{"compound": "disilicon dinitride oxide (Si₂N₂O)", "space_group": "Cmc2₁", "system": "pair made of an Al substitutional on Si and a P substitutional on Si", "method": "hybrid DFT (HSE06)", "donor level (1+/0) above Ev [eV]": 0.22, "donor level (1+/0) below Ec [eV]": 6.39, "transition level (0/2-) above Ev [eV]": 5.40, "transition level (0/2-) below Ec [eV]": 1.21}
{"compound": "4H-silicon carbide", "space_group": "P6₃mc", "system": "silicon divacancy", "method": "DFT (r2SCAN)", "remark": "v_Si–v_Si(-3) can rearrange into a lower defect; the host may rearrange around v_Si–v_Si(-3); v_Si–v_Si(-4) can rearrange into a lower defect; v_Si–v_Si(-4) may not be converged", "transition level (3-/4-) above Ev [eV]": 2.59}